Relaxed structures from a DFT study of an As dangling bond (backed by one Al, one Ga and one In) near the interface of Al2O3 on As-terminated In0.5Ga0.5As(001)

They can include metastable forms and reference structures, such as a clean host or a free molecule. Learned potentials proposed many of the starting structures, and made any amorphous part.

A reaction's end (Al58As56Ga24H6In24O82), relaxed in r2SCAN:
250
Lattice="11.849 0 0 0 11.7451 0 -0.5169 -0.4714 31.2563" pbc="T T T"
As 0.876 0.672 0.211
As 7.978 2.012 0.188
As 8.111 7.74 0.239
As 4.161 4.729 0.255
H 5.27 5.754 0.431
As 10.666 4.867 0.453
As 0.693 6.526 0.553
As 3.435 9.316 0.636
As 9.605 9.689 0.616
In 11.806 2.737 1.538
In 5.782 8.726 1.53
In 5.755 2.924 1.646
Ga 2.635 11.45 1.58
Ga 8.529 -0.005 1.714
Ga 2.643 5.722 1.935
Ga 9 5.955 1.874
In 11.687 8.634 1.895
As 4.115 1.299 2.976
As 10.086 1.379 3.096
As 7.397 4.407 3.096
As 4.2 7.206 3.196
As 7.256 10.172 3.189
As 1.424 4.096 3.288
As 1.404 10.139 3.311
As 10.135 7.303 3.521
Ga 8.701 2.832 4.558
In 5.661 11.67 4.611
Ga 2.868 2.714 4.651
In 11.728 5.642 4.749
In 5.734 5.715 4.675
Ga 2.819 8.648 4.675
In 11.595 11.631 4.655
Ga 8.652 8.766 4.759
As 1.441 1.292 6.111
As 7.324 1.372 6.061
As 4.187 4.199 6.143
As 10.032 4.234 6.141
As 7.299 7.228 6.149
As 4.141 10.164 6.133
As 1.462 7.183 6.151
As 10.049 10.191 6.191
Ga 8.681 -0.069 7.569
In 5.777 2.782 7.638
In 11.692 2.78 7.56
Ga 2.814 5.699 7.566
Ga 8.691 5.761 7.582
In 5.732 8.707 7.619
In 11.681 8.665 7.594
Ga 2.773 11.59 7.61
As 10.079 1.34 9.037
As 1.427 4.266 9.027
As 4.147 7.176 9.036
As 7.351 10.199 9.047
As 4.145 1.313 9.087
As 7.352 4.303 9.087
As 10.059 7.214 9.068
As 1.421 10.131 9.089
In 11.661 -0.122 10.524
Ga 2.769 2.809 10.506
Ga 8.755 2.828 10.49
In 11.656 5.702 10.493
Ga 2.79 8.612 10.506
Ga 8.711 8.743 10.512
In 5.775 -0.122 10.56
In 5.729 5.763 10.553
As 4.205 10.053 11.939
As 1.36 1.407 11.99
As 7.395 1.408 11.977
As 10.122 4.214 12.015
As 4.131 4.253 12.004
As 1.385 7.159 11.963
As 7.325 7.285 11.971
As 10.086 10.184 12.027
Ga 2.794 -0.164 13.219
Ga 8.733 5.78 13.301
Ga 2.698 5.67 13.438
In -0.179 8.638 13.449
Ga 8.762 -0.002 13.468
In 5.798 2.846 13.469
In 5.79 8.708 13.583
In -0.182 2.808 13.652
As 4.202 1.186 14.683
As 1.469 10.209 14.721
As 10.006 7.147 14.849
As 7.356 4.477 14.875
As 4.03 7.143 14.86
As 7.472 10.304 14.936
As 1.448 4.262 15.146
As 10.047 1.364 15.199
Ga 2.905 8.874 16.225
Ga 2.831 2.426 16.27
Ga 8.834 8.768 16.34
In 5.666 -0.165 16.391
In 5.699 5.858 16.388
Ga 8.543 3.078 16.48
In 11.548 5.791 16.482
In -0.037 11.441 16.51
As 4.649 3.631 17.535
As 0.844 7.962 17.459
As 6.653 7.999 17.55
As 2.14 0.557 17.683
H 9.828 1.32 17.706
As 6.611 2.015 17.748
As 4.701 9.603 17.83
As 10.72 9.414 17.907
As 9.981 4.559 18.242
H 9.285 -0.036 18.458
O 9.896 0.782 18.512
H 8.515 10.625 18.708
H 1.189 7.678 18.906
Al 3.093 3.887 19.44
O 1.493 4.672 19.677
O 6.855 5.817 19.813
Al 1.523 1.078 19.948
O 0.017 2.078 19.865
Al -0.115 3.847 19.862
Al 8.611 5.65 20.042
Al 6.896 7.771 19.978
Al 7.289 1.809 20.159
Al 10.325 1.273 20.299
O 6.824 9.507 20.278
O 4.477 0.265 20.414
O 2.783 2.401 20.398
O 8.94 2.43 20.399
Al 8.327 10.52 20.375
O 3.834 5.105 20.541
O 8.714 7.42 20.488
O 7.147 0.138 20.728
Al 5.633 10.771 20.666
O 9.885 11.394 20.734
O 5.903 2.732 20.827
Al 5.474 5.663 20.891
Al 4.354 1.825 20.988
Al 2.147 5.809 21.039
O 1.1 -0.102 21.131
O 5.435 7.418 21.109
O 2.644 7.498 21.392
O 0.413 6.393 21.546
O 11.158 3.931 21.564
O 8.687 4.869 21.637
Al 9.723 8.235 21.815
O 11.458 8.874 21.832
Al 4.157 8.267 22.016
O 8.851 9.736 22.009
O 4.717 9.98 22.04
Al 9.338 3.207 22.067
O 10.345 1.435 22.249
Al 0.594 10.428 22.219
Al 1.057 7.885 22.323
O 6.18 5.063 22.425
Al 6.118 3.272 22.549
O 1.94 4.737 22.511
Al 9.714 11.303 22.542
O 4.217 2.632 22.608
Al 0.119 5.063 22.643
O 7.75 2.496 22.683
Al 7.854 5.818 22.934
O 1.867 9.452 22.957
Al 2.645 3.29 23.108
O 9.268 7.029 23.073
Al 11.296 2.151 23.517
O 11.272 11.032 23.472
O 1.194 2.409 23.568
Al 4.788 10.945 23.579
O 5.864 0.748 23.673
O 4.061 7.691 23.721
O 10.058 3.354 23.791
O 8.529 -0.102 23.857
Al 7.505 1.33 23.976
O 1.245 7.355 24.034
O 3.524 0.488 24.159
O 7.007 7.046 24.213
O 6.161 10.015 24.347
O 5.988 3.153 24.352
O 8.163 4.878 24.447
O -0.333 5.262 24.353
Al 4.612 1.896 24.502
Al 2.548 8.61 24.501
Al 8.738 7.49 24.728
O 3.204 3.295 24.811
Al 5.344 7.179 24.808
O 3.759 9.943 24.817
Al 7.838 10.295 24.881
O 9.064 9.126 24.959
Al 9.882 4.657 25.083
Al -0.332 -0.341 25.191
O -0.357 1.479 25.184
Al 6.584 4.59 25.165
Al 0.83 6.204 25.299
Al 1.389 2.309 25.424
O 5.064 5.493 25.363
Al 2.955 -0.37 25.655
O 7.958 1.63 25.713
O 1.197 10.706 25.743
Al 3.584 4.62 25.948
O 9.626 6.508 25.927
O 2.43 5.878 25.976
Al 5.372 9.858 25.974
O 4.954 1.859 26.303
O 5.319 8.096 26.336
O 2.197 8.44 26.271
O 10.199 -0.133 26.383
O 2.406 1.199 26.359
Al 9.684 1.669 26.431
O 0.916 3.593 26.427
O 9.818 3.53 26.474
O 7.115 10.293 26.543
Al 6.608 2.231 26.718
O 6.764 4.008 26.789
O 0.285 6.71 26.907
O 4.357 11.021 26.885
Al 10.514 7.437 27.243
O 11.105 9.133 27.246
Al 1.065 9.514 27.261
O 3.525 3.79 27.535
Al 2.106 6.986 27.476
Al 3.51 1.957 27.581
Al 10.601 10.737 27.886
Al 1.051 3.563 28.138
Al 5.169 7.566 28.053
O 8.445 8.314 28.19
Al 7.721 9.912 28.162
O 9.439 1.819 28.251
Al 9.662 3.624 28.278
O 3.785 6.471 28.252
O 0.451 11.067 28.284
O 6.942 1.908 28.384
Al 6.722 4.764 28.38
O 6.544 6.508 28.443
O 1.741 8.426 28.621
Al 4.754 11.116 28.645
O 1.866 2.05 28.699
O 9.071 10.978 28.711
O 11.295 4 28.812
O 8.43 4.826 28.795
O 1.638 5.198 28.804
O 10.319 6.655 28.849
O 4.666 9.087 28.819
O 4.482 1.238 28.92
Al 3.563 4.846 29.036
O 6.566 11.037 28.98
Al 8.059 0.698 29.119
Al 8.419 6.769 29.084
O 2.956 10.984 29.199
Al 1.519 0.363 29.333
O 5.438 3.989 29.28
Al -0.14 5.639 29.44
Al 3.011 9.228 29.575
Al 5.727 2.243 29.664
H 9.524 9.415 30.448

A reaction's end (Al58As56Ga24H6In24O82), relaxed in HSE06:
250
Lattice="11.849 0 0 0 11.7451 0 -0.5169 -0.4714 31.2563" pbc="T T T"
As 0.89 0.699 0.227
As 7.974 2.07 0.218
As 4.169 4.725 0.23
As 8.126 7.761 0.263
As 10.67 4.853 0.416
H 5.271 5.757 0.409
As 0.681 6.516 0.52
As 9.614 9.702 0.633
As 3.443 9.323 0.651
In 11.816 2.754 1.548
In 5.791 8.739 1.541
Ga 2.651 11.468 1.59
Ga 8.538 0.015 1.729
In 5.743 2.934 1.665
Ga 2.643 5.73 1.908
Ga 9.014 5.946 1.86
In 11.703 8.629 1.883
As 4.125 1.305 2.988
As 10.103 1.393 3.097
As 7.399 4.414 3.094
As 4.212 7.204 3.176
As 7.266 10.181 3.187
As 1.429 4.115 3.28
As 1.408 10.141 3.301
As 10.154 7.296 3.503
Ga 8.711 2.84 4.561
In 5.675 11.673 4.618
Ga 2.869 2.726 4.655
In 5.74 5.724 4.674
Ga 2.83 8.649 4.664
In 11.606 11.632 4.654
In 11.739 5.651 4.754
Ga 8.668 8.762 4.751
As 1.443 1.299 6.109
As 7.339 1.372 6.056
As 4.198 4.207 6.138
As 10.051 4.238 6.14
As 1.473 7.189 6.145
As 7.307 7.232 6.144
As 4.156 10.163 6.125
As 10.066 10.188 6.182
Ga 8.695 -0.073 7.571
In 5.791 2.784 7.624
In 11.704 2.787 7.572
Ga 2.823 5.708 7.572
Ga 8.703 5.762 7.582
In 5.748 8.714 7.62
In 11.697 8.668 7.59
Ga 2.789 11.596 7.606
As 10.097 1.334 9.036
As 1.436 4.276 9.036
As 4.168 7.184 9.034
As 4.177 1.314 9.076
As 7.356 4.297 9.075
As 10.078 7.218 9.057
As 1.436 10.132 9.078
As 7.359 10.202 9.053
In -0.162 -0.124 10.521
Ga 2.81 2.818 10.497
Ga 8.754 2.815 10.485
In 11.658 5.712 10.505
In 5.736 5.753 10.544
Ga 2.809 8.623 10.509
Ga 8.732 8.74 10.513
In 5.788 -0.117 10.575
As 1.412 1.399 11.957
As 7.401 1.407 12
As 10.116 4.204 11.996
As 4.166 4.25 12.019
As 1.403 7.167 11.959
As 7.341 7.263 11.95
As 4.226 10.059 11.956
As 10.113 10.183 12.021
Ga 2.834 -0.139 13.251
Ga 8.698 5.731 13.308
Ga 2.71 5.673 13.443
In -0.135 8.665 13.448
Ga 8.802 -0.002 13.478
In 5.84 2.865 13.517
In -0.141 2.796 13.573
In 5.81 8.668 13.559
As 4.184 1.267 14.741
As 10.062 7.092 14.783
As 1.457 10.274 14.752
As 4.053 7.149 14.86
As 7.489 10.249 14.898
As 7.334 4.51 14.969
As 10.14 1.392 15.149
As 1.43 4.237 15.1
Ga 8.88 8.667 16.249
Ga 2.919 8.905 16.183
In 5.683 -0.158 16.307
Ga 2.81 2.507 16.382
Ga 8.749 3.116 16.414
In -0.237 5.799 16.449
In 5.495 5.731 16.51
In -0.064 -0.244 16.567
As 0.875 7.981 17.414
As 6.598 7.914 17.531
As 2.151 0.533 17.729
H 8.604 0.868 17.656
As 7.267 1.646 17.715
As 4.574 3.56 17.699
As 10.742 9.384 17.838
As 4.724 9.62 17.804
H 8.388 11.219 17.95
H 7.287 10.08 18.094
As 10.035 4.616 18.25
O 8.118 10.431 18.459
H 1.211 7.686 18.86
Al 3.037 3.95 19.428
O 1.446 4.698 19.757
O 9.777 -0.192 19.895
O 0.03 2.054 19.88
Al -0.132 3.83 19.881
O 6.89 5.897 19.868
Al 1.559 1.066 20.006
Al 8.653 5.752 20.011
Al 6.883 7.83 19.988
Al 7.45 1.801 20.183
Al 8.358 10.64 20.318
O 4.537 0.307 20.412
O 6.875 9.545 20.416
Al 10.431 1.228 20.465
O 9.102 2.443 20.498
O 2.776 2.453 20.487
O 8.76 7.517 20.455
O 3.83 5.144 20.568
O 7.187 0.174 20.834
Al 4.452 1.918 20.838
O 6.045 2.762 20.762
Al 5.676 10.824 20.763
Al 5.474 5.708 20.895
Al 2.155 5.841 21.057
O 5.421 7.461 21.139
O 1.049 -0.079 21.224
O 2.631 7.527 21.416
O 11.193 3.845 21.634
O 8.755 4.968 21.624
O 0.405 6.376 21.606
Al 9.773 8.303 21.757
O -0.338 8.873 21.843
O 9.117 9.956 21.859
Al 4.136 8.304 22.047
Al 9.33 3.336 22.078
O 4.708 10.02 22.085
O 10.454 1.046 22.281
Al 0.624 10.405 22.302
O 6.227 5.083 22.417
Al 1.067 7.863 22.373
O 4.345 2.659 22.536
Al 6.161 3.284 22.508
O 2.016 4.799 22.541
O 7.797 2.512 22.678
Al 0.205 5.007 22.667
Al 2.737 3.29 22.95
Al 7.877 5.865 22.922
Al 9.758 11.213 22.904
O 9.176 7.173 23.038
O 1.901 9.431 23.008
Al 11.401 2.058 23.4
O 1.258 2.483 23.401
Al 4.779 10.966 23.627
O 5.883 0.751 23.727
O 4.061 7.715 23.75
O 11.318 10.832 23.671
O 10.091 3.178 23.76
O 8.483 -0.07 24
Al 7.487 1.411 24.028
O 1.227 7.347 24.083
O 3.54 0.511 24.172
O 6.073 3.159 24.341
O -0.349 5.216 24.349
O 7.002 6.938 24.332
O 8.259 4.849 24.381
O 6.129 10.011 24.4
Al 4.641 1.922 24.491
Al 2.547 8.603 24.555
O 3.231 3.289 24.717
Al 8.735 7.53 24.744
Al 5.312 7.163 24.847
O 8.995 9.191 24.896
O 3.748 9.962 24.868
O -0.088 1.417 25.023
Al 9.926 4.521 25.027
Al 7.756 10.333 24.982
Al 6.628 4.669 25.107
Al -0.205 -0.301 25.303
Al 1.494 2.348 25.299
O 5.039 5.464 25.327
Al 0.821 6.166 25.327
Al 2.985 -0.329 25.696
O 7.916 1.658 25.784
Al 3.562 4.601 25.902
O 9.637 6.599 25.934
O 1.28 10.709 25.858
O 2.441 5.888 25.976
Al 5.321 9.852 26.021
O 2.438 1.253 26.337
O 4.944 1.937 26.299
O 0.978 3.624 26.327
O 2.205 8.427 26.313
O 5.294 8.091 26.357
O 10.301 0.022 26.452
O 9.839 3.493 26.483
Al 9.554 1.687 26.574
O 7.061 10.284 26.618
Al 6.571 2.331 26.74
O 6.801 4.099 26.752
O 0.291 6.712 26.927
O 4.371 11.075 26.912
Al 10.539 7.47 27.239
O 11.104 9.182 27.242
Al 1.087 9.518 27.312
O 3.497 3.815 27.516
Al 2.123 6.976 27.499
Al 3.497 1.99 27.582
Al 10.609 10.778 27.932
Al 1.093 3.61 28.05
Al 5.176 7.597 28.083
Al 7.694 9.965 28.237
Al 9.677 3.685 28.321
O 3.807 6.498 28.271
O 8.428 8.391 28.273
O 0.452 11.069 28.345
O 9.385 1.899 28.353
O 6.908 1.976 28.398
Al 6.739 4.828 28.358
O 6.562 6.562 28.459
O 1.851 2.081 28.668
O 11.337 4.057 28.738
O 1.755 8.435 28.652
O 9.05 11.06 28.696
Al 4.749 11.174 28.672
O 8.44 4.885 28.787
O 1.663 5.252 28.752
O 10.327 6.706 28.846
O 4.682 9.13 28.824
O 4.466 1.293 28.932
Al 3.594 4.867 29.018
O 6.554 11.11 29.037
Al 8.43 6.826 29.112
Al 8.005 0.757 29.174
O 5.431 4.056 29.235
O 2.965 11.016 29.216
Al 1.524 0.402 29.352
Al -0.107 5.689 29.388
Al 3.027 9.257 29.595
Al 5.699 2.315 29.683
H 9.519 9.432 30.46

A reaction's end (Al58As56Ga24H6In24O82), relaxed in HSE06:
250
Lattice="11.849 0 0 0 11.7451 0 -0.5169 -0.4714 31.2563" pbc="T T T"
As 0.924 0.739 0.227
As 7.95 2.076 0.233
As 4.159 4.725 0.206
As 8.124 7.757 0.27
As 10.675 4.862 0.399
H 5.262 5.757 0.379
As 0.685 6.525 0.494
As 3.468 9.353 0.644
As 9.607 9.704 0.641
In -0.025 2.777 1.553
In 5.802 8.743 1.551
Ga 2.667 11.49 1.594
Ga 8.535 0.019 1.743
In 5.731 2.958 1.679
Ga 2.642 5.741 1.896
Ga 9.021 5.955 1.858
In 11.707 8.634 1.877
As 4.126 1.324 3.006
As 10.104 1.41 3.093
As 7.401 4.432 3.098
As 4.21 7.214 3.172
As 7.262 10.194 3.2
As 1.43 4.14 3.285
As 1.41 10.156 3.292
As 10.16 7.306 3.504
In 5.677 -0.054 4.636
Ga 8.713 2.856 4.566
Ga 2.866 2.749 4.666
In 5.741 5.744 4.68
Ga 2.829 8.666 4.665
In 11.61 11.65 4.653
In 11.742 5.67 4.769
Ga 8.673 8.777 4.757
As 1.437 1.322 6.117
As 7.341 1.394 6.066
As 4.196 4.232 6.147
As 10.048 4.257 6.149
As 4.151 10.18 6.134
As 1.473 7.215 6.155
As 7.304 7.255 6.151
As 10.065 10.214 6.185
Ga 8.695 -0.051 7.585
In 5.79 2.808 7.634
In 11.699 2.808 7.589
Ga 2.821 5.733 7.586
Ga 8.698 5.785 7.592
In 5.744 8.735 7.635
In 11.694 8.698 7.598
Ga 2.784 11.619 7.616
As 1.43 4.304 9.05
As 4.174 1.34 9.083
As 10.09 1.361 9.057
As 7.348 4.326 9.086
As 4.16 7.209 9.053
As 10.07 7.251 9.062
As 1.428 10.161 9.091
As 7.354 10.227 9.066
In -0.169 -0.099 10.545
Ga 2.808 2.845 10.51
Ga 8.745 2.85 10.503
In 11.655 5.757 10.512
Ga 2.798 8.653 10.527
Ga 8.723 8.764 10.533
In 5.78 -0.093 10.59
In 5.729 5.776 10.567
As 1.418 1.423 11.97
As 7.385 1.439 12.009
As 4.151 4.281 12.043
As 10.104 4.264 12
As 1.389 7.207 11.987
As 7.32 7.298 11.974
As 4.213 10.086 11.974
As 10.106 10.203 12.042
Ga 2.829 -0.118 13.283
Ga 8.682 5.777 13.336
Ga 8.792 0.03 13.482
In -0.133 2.86 13.546
In 5.813 2.877 13.539
Ga 2.705 5.72 13.473
In -0.147 8.695 13.498
In 5.784 8.698 13.594
As 4.182 1.266 14.787
As 10.023 7.144 14.834
As 1.464 10.298 14.804
As 4.035 7.175 14.927
As 7.447 10.304 14.903
As 7.308 4.532 14.98
As 10.164 1.44 15.08
As 1.424 4.282 15.123
Ga 8.827 8.767 16.265
Ga 2.877 8.915 16.279
In 5.687 -0.144 16.396
Ga 2.81 2.546 16.389
Ga 8.728 3.095 16.372
In -0.1 -0.165 16.546
In 11.568 5.813 16.475
In 5.504 5.745 16.564
O 8.896 0.507 17.517
As 0.781 8.015 17.471
As 6.591 7.962 17.53
As 7.377 1.535 17.7
As 4.608 3.511 17.745
As 2.115 0.607 17.763
As 10.684 9.483 17.844
As 4.725 9.63 17.876
H 8.004 10.684 18.084
As 10.017 4.543 18.24
H 9.235 0.235 18.401
H 7.558 10.144 18.366
H 1.097 7.729 18.924
Al 3.02 3.907 19.445
O 1.418 4.629 19.749
O 9.614 -0.264 19.833
O 6.878 5.872 19.849
Al -0.165 3.727 19.866
Al 6.889 7.799 19.947
O -0.009 1.942 19.979
Al 8.64 5.701 19.982
Al 1.565 1.026 20.078
Al 7.449 1.755 20.176
O 4.451 0.31 20.366
O 8.771 7.468 20.411
O 6.896 9.53 20.359
O 9.129 2.31 20.535
Al 8.287 10.626 20.529
Al 10.418 1.044 20.568
O 3.815 5.119 20.571
Al 5.564 10.766 20.604
O 2.744 2.471 20.67
O 6.064 2.761 20.728
O 7.078 0.146 20.835
Al 4.478 1.915 20.818
Al 5.465 5.7 20.887
Al 2.124 5.804 21.045
O 5.416 7.455 21.105
O 1.088 -0.152 21.266
O 2.618 7.484 21.411
O 11.141 3.841 21.595
O 8.737 4.938 21.61
O 0.381 6.355 21.598
Al 9.822 8.229 21.677
O -0.326 8.856 21.855
O 9.127 9.863 21.892
Al 9.329 3.305 22.027
Al 4.121 8.28 22.023
O 4.689 10 22.027
O 10.491 0.737 22.328
O 6.235 5.091 22.417
Al 1.068 7.82 22.388
Al 0.626 10.371 22.37
O 4.401 2.629 22.53
Al 6.171 3.295 22.479
O 1.978 4.738 22.509
O 7.787 2.519 22.649
Al 0.18 4.964 22.637
Al 2.703 3.178 22.758
Al 7.913 5.869 22.927
O 9.253 7.146 22.997
O 1.909 9.369 23.031
Al 9.718 10.818 23.25
O 1.234 2.402 23.323
Al 11.405 1.842 23.365
Al 4.77 10.945 23.582
O 5.879 0.72 23.748
O 10.093 2.995 23.686
O 4.081 7.691 23.729
O 11.397 10.702 23.832
O 8.446 -0.007 24.021
Al 7.457 1.459 24.028
O 3.527 0.487 24.127
O 1.223 7.268 24.087
O 7.068 7.017 24.247
O 6.118 3.12 24.327
O 11.438 5.15 24.325
Al 4.626 1.911 24.446
O 8.305 4.833 24.39
O 6.107 9.979 24.376
O 9.026 9.411 24.533
O 3.213 3.273 24.625
Al 8.784 7.688 24.634
Al 2.56 8.541 24.562
Al 5.37 7.153 24.793
Al 9.949 4.283 24.912
O 3.745 9.94 24.857
O -0.033 1.38 25.03
Al 7.685 10.42 24.962
Al 6.666 4.614 25.104
Al 1.526 2.366 25.221
O 5.094 5.447 25.265
Al 0.811 6.063 25.328
Al -0.137 -0.307 25.408
Al 3.012 -0.323 25.68
O 7.892 1.643 25.813
Al 3.583 4.587 25.817
O 2.467 5.879 25.947
O 1.346 10.719 25.947
O 9.567 6.948 25.96
Al 5.298 9.815 25.996
O 0.984 3.663 26.243
O 2.456 1.276 26.289
O 4.933 1.951 26.266
O 5.311 8.059 26.322
O 2.208 8.409 26.317
O 10.314 0.021 26.487
O 9.851 3.434 26.454
Al 9.517 1.646 26.61
O 7.088 10.22 26.597
Al 6.548 2.319 26.758
O 6.811 4.081 26.752
O 0.289 6.68 26.911
O 4.406 11.086 26.878
Al 10.58 7.522 27.247
O 11.136 9.222 27.269
Al 1.127 9.527 27.346
Al 3.492 2.011 27.543
O 3.501 3.83 27.458
Al 2.137 6.958 27.479
Al 1.104 3.635 27.981
Al 10.617 10.796 27.991
Al 5.197 7.591 28.057
Al 9.686 3.687 28.308
O 3.825 6.502 28.254
Al 7.679 9.993 28.258
O 9.371 1.912 28.376
O 6.893 1.997 28.419
Al 6.751 4.826 28.351
O 6.581 6.559 28.44
O 8.396 8.442 28.375
O 0.455 11.097 28.383
O 1.848 2.106 28.617
Al 4.745 11.196 28.642
O 11.349 4.078 28.679
O 1.677 5.264 28.708
O 1.775 8.424 28.659
O 9.037 11.093 28.71
O 8.456 4.89 28.765
O 10.332 6.732 28.835
O 4.699 9.134 28.782
O 4.45 1.313 28.903
Al 3.608 4.867 28.978
O 6.539 11.148 29.012
Al 8.434 6.842 29.106
Al 7.989 0.783 29.203
O 5.421 4.069 29.211
O 2.971 11.016 29.179
Al 1.545 0.434 29.348
Al -0.099 5.703 29.354
Al 3.056 9.257 29.585
Al 5.669 2.33 29.693
H 9.503 9.438 30.467
